Simulation summary

HSE06 hybrid DFT gives Ga2In2P3As [Cmm2] (P1 order) an energy relative to the Cmm2 order of 0.375 meV/atom.